{"formula": "Ca3Ga2O6", "sg": "I4/mmm", "xc": "HSE", "calculated minimum direct band gap [eV]": 4.18, "theoretical density [g/cm^3]": 4.38, "decomposition energy (negative if stable) [meV/atom]": 86}
{"formula": "α-diniobium carbide", "sg": "Pnma", "xc": "r²SCAN", "r2SCAN electron-phonon resistivity at 300 K in the lowest-resistivity direction, including any SOC correction [uOhm cm]": 29.63}
{"formula": "LiSrAs", "sg": "Pnma", "xc": "r²SCAN", "E_form [eV per atom]": -1.21}
{"formula": "Fe8Al3", "sg": "R-3m", "xc": "r²SCAN", "E_form [eV per atom]": -0.17}
{"formula": "CaCd2", "sg": "Imma", "xc": "r²SCAN", "magnetization M [μB/atom]": 0.00}
{"formula": "Sr2ZnGe2O7", "sg": "P-42_1m", "xc": "G0W0@r2SCAN", "calculated smallest direct gap from G₀W₀, neglecting the electron–hole interaction [eV]": 6.04}
{"formula": "ordered CdSe0.2S0.8", "sg": "R3m", "xc": "HSE", "mean atomic volume [Å³ per atom]": 26.2}
{"formula": "CoGe2 (cobalt digermanide)", "sg": "Cmce", "xc": "r²SCAN", "spin polarization of the current (negative for minority spin) [%]": 0.00, "lowest plasma frequency ωp along any direction [eV]": 1.67, "largest principal plasma frequency [eV]": 4.33, "ρλ [10⁻¹⁶ Ω m²]": 18.8, "resistivity times electron mean free path along the axis where the product is smallest [10⁻¹⁶ Ω m²]": 13.6, "ρλ along the worst axis [10⁻¹⁶ Ω m²]": 63.6}
{"formula": "Ni3Sb2Te2", "sg": "Cm", "xc": "G0W0@r2SCAN", "G0W0 electron lifetime at 2 eV [fs]": 6.5, "inelastic mean free path (IMFP) of 2 eV electrons from G₀W₀ [nm]": 4.7, "inelastic mean free path (IMFP) of 5 eV electrons from G₀W₀ [nm]": 2.36, "quasihole lifetime at 2 eV from one-shot GW [fs]": 5.4, "hole IMFP at 2 eV (G0W0) [nm]": 0.6}
{"formula": "CsMnH3", "sg": "P6_3/mmc", "xc": "HSE", "calculated minimum direct band gap [eV]": 2.68, "bandgap calculated with spin–orbit coupling (SOC) [eV]": 2.64}
{"formula": "La2Ru2Si2C", "sg": "C2/m", "xc": "GGA-PBEsol", "mean atomic volume [Å³ per atom]": 18.4}
{"formula": "Ca4Rh3", "sg": "C2/c", "xc": "r2SCAN with the coupling to phonons", "Sommerfeld coefficient γ (r2SCAN, SOC-corrected where applicable) [mJ/(mol K²)]": 16.77}
{"formula": "V5Ge", "sg": "P4_2/mmc", "case": "wavelength: 633, thickness: 10", "xc": "r²SCAN", "volume-normalized absorption cross-section of a small spherical particle in water, averaged over λ = 400–700 nm [μm² per μm³]": 10.8, "volume-normalized absorption cross-section of a small spherical particle in water, averaged over λ = 700–1350 nm [μm² per μm³]": 3.4, "mean imaginary relative permittivity ε″ due to interband transitions in the 800–2500 nm range": 65.1}
{"formula": "ordered InAs0.5P0.5", "sg": "P-4m2", "xc": "HSE06, of the electrons alone, at long wavelengths", "birefringence magnitude": 0.006, "refractive index (RI)": 3.219}
{"formula": "ZrNi3Ga2", "sg": "P6_3/mmc", "xc": "r²SCAN", "remark": "the magnetic order is undecided", "maximum on-site magnetic moment [Bohr magnetons]": 0.25, "saturation magnetic polarisation Js [T]": 0.00, "Fermi-level spin polarization magnitude [%]": 0.00, "energy by which FM order is favored over the best competing order [meV per magnetic atom]": -2}
{"formula": "CuNb2Te4", "sg": "Pm", "xc": "r2SCAN+rVV10", "bandwidth of hyperbolic dispersion [eV]": 0.00, "C*ab": 4, "L*": 67, "a*": -1, "CIE 1976 colour parameter b*": -4, "minimum ħω_p over polarizations [eV]": 1.26}
{"formula": "ordered Mg0.75Zn0.25S", "sg": "Pmn2_1", "case": "temperature: 300, grain: 20, mass of: S, mass: 21.4", "xc": "Boltzmann equation in r2SCAN, with S's mass set to 21.4", "orientationally averaged lattice thermal conductivity κ_lat with boundary scattering in 20 nm grains and the mass of one element changed (r²SCAN-BTE, T = 300 K) [W/(m K)]": 3.57}
{"formula": "Sm2MgSe4", "sg": "Fd-3m", "xc": "r²SCAN", "theoretical density [g/cm^3]": 5.17, "decomposition energy (negative if stable) [meV/atom]": 35}
{"formula": "pyrite-type MgSe2", "sg": "Pa-3", "xc": "derived from AMSET without the carriers' screening of phonons (r2SCAN's bands fitted to HSE06's, with spin-orbit coupling), and from the phonons' Boltzmann equation (r2SCAN)", "figure of merit zT at 900 K and optimal electron doping, with κl scaled from its 300 K value": 0.592}
{"formula": "NiVO4", "sg": "C2/m", "xc": "Boltzmann equation in r2SCAN+U", "coherence fraction κC/κL at 300 K (r2SCAN+U, BTE) [%]": 5.00, "average frequency-normalised phonon broadening at 300 K at the r2SCAN+U level [%]": 2.0}
{"formula": "MgCdZn2Te4", "sg": "I-42m", "xc": "a fit to the RPA's screening (on r2SCAN's bands)", "inverse range of the dielectric screening [Å⁻¹]": 1.13}
{"formula": "La2IrAu", "sg": "P21/m", "case": "(100) surface", "xc": "r²SCAN", "work function Φ [eV]": 2.56}
{"formula": "Ba2PtAl", "sg": "R3m", "xc": "GGA-PBEsol", "mean atomic volume [Å³ per atom]": 36.5}
{"formula": "CeMnTeO6", "sg": "P-31c", "xc": "r2SCAN+U", "thermal-conductivity-weighted median phonon mean free path Λ50 at 300 K (Boltzmann transport, r2SCAN with Hubbard U) [nm]": 29.1, "four-phonon scattering fraction for heat-carrying modes at 300 K from the Boltzmann transport equation with r2SCAN+U [%]": 2.3}